First-principles data

With r2SCAN with HSE06 band edges, we obtain for V on Li's site in Cs3LiTi7O16 [P1] (in the growth that favours it most) (remark: further charges may be stable) a formation energy (EF = Eg/2) of -3.69 eV. With r2SCAN with HSE06 band edges, we obtain for Sn on In's site in CuPt-ordered InGaP2 [R3m] (in the growth that favours it most) a formation energy at the VBM for charge state +1 of -0.80 eV and a formation energy at the VBM for charge state 0 of 0.67 eV. With r2SCAN with HSE06 band edges, we obtain for the point defect Cl(O) in Pb3GeO5 [P21] (site 2a: 0.12 0.69 0.89) an ε(+/0) − Ev of 3.27 eV and a donor ionization energy (+/0) of 0.03 eV. Calculations on the point defect V(Ba) in BiMgBa2Sb [Cmc21] (site 4a: 0 0.03 0) with HSE06 yield an ε(−/2−) − Ev of 0.17 eV and an Ec − ε(−/2−) of 1.02 eV. With DD-RSH-CAM, we obtain for Be on Mo's site in 2H-MoS2 [P63/mmc] (remark: further charges may be stable) a no-phonon line energy for electron trapping by the defect in charge state 0 of 1.07 eV, a reorganisation energy λ for electron capture by a centre of charge 0 of 0.03 eV, an emission maximum assuming radiative electron capture by a center of charge 0 of 1.04 eV and a PL FWHM (300 K, electron capture, initial charge 0) of 0.09 eV. With r2SCAN with HSE06 band edges, we obtain for the point defect V(K) in Ag4K2S3 [C2/m] (Wyckoff position 4i (0.17, 0, 0.34), at the chemical potential limit that most favours the defect) a formation energy (EF = Eg/2) of 0.59 eV. Calculations on the point defect As(Si) in CdSiAsP [I212121] (growth conditions giving the lowest defect formation energy) with r2SCAN with HSE06 band edges yield a formation energy at the VBM for charge state +1 of 0.22 eV, a formation energy at the VBM for charge state 0 of 1.45 eV and a formation energy at the VBM for charge state -1 of 2.99 eV. With PBE0, we obtain for the Zr(In)-V(O) complex in bixbyite indium sesquioxide [Ia-3] an ε(3+/2+) − Ev of 2.72 eV and an ε(2+/+) − Ev of 2.75 eV. With r2SCAN with HSE06 band edges, we obtain for the point defect V(H) in AlLiK2H6 [R-3m] (Wyck. 18h, x/a = 0.14, y/b = 0.86, z/c = 0.46, μi fixed by equilibrium with the decomposition phases) a formation energy (EF = Eg/2) of 0.31 eV. With DD-RSH-CAM, we obtain for the point defect V(S) in In2ZnSe2S2 [P1] (site 1a: 0.62 0.09 0.75) an ε(2+/0) − Ev of 0.99 eV and an Ec − ε(2+/0) of 1.63 eV. Calculations on the point defect Cl(O) in CdMgO2 [R-3m] with HSE06 yield an ε(+/0) − Ev of 2.92 eV and a donor ionization energy (+/0) of 0.02 eV. With r2SCAN+U, we obtain for NiMgO3 (01-12) [R-3] (outermost layer O, subsurface O and Mg, from the bulk band edges) an ionization energy of 6.85 eV. With r2SCAN+rVV10 with HSE06 band edges, we obtain for the point defect Ti(V) in vanadia (V2O5) [Pnma] (4c site (0.07, 0.25, 0.11)) a number of unpaired spins in charge state +3 of 0.00, a number of unpaired spins in charge state +2 of 1, a number of unpaired spins in charge state +1 of 0.00 and a number of unpaired spins in charge state -1 of 0.00. Calculations on Bi on Y's site in YBi(PO4)2 [I-4m2] with r2SCAN with HSE06 band edges (remark: further charges may be stable) yield a spectral width of the emission at T = 300 K (h⁺ capture, initial q = -4) of 0.58 eV. Calculations on the point defect Ce(Cd) in SnCdAg2Se2S2 [Fmm2] with r2SCAN+rVV10 with HSE06 band edges (remark: further charges may be stable) yield a number of unpaired spins in charge state +1 of 1. With r²SCAN, we obtain for the (11-23) surface of Zn5TeSe4 [R3m] (ending in Te over Zn and, on the other side, ending in Zn over Se, Zn, Se, Zn, Se, Zn and Se) an averaged surface energy E_surf of 0.46 J/m^2 and an azimuthally averaged mean surface stress (tensile > 0) of 0.2 N/m.